{"compound": "Li2CoCrO4", "space_group": "C2/m", "system": "uniaxial [001] strain of +1.5%, laterally clamped", "method": "GGA-PBEsol", "maximum local spin moment [Bohr magnetons]": 2.598, "strain energy [meV atom⁻¹]": 1.552, "uniaxial stress (tension positive) [GPa]": 4.615}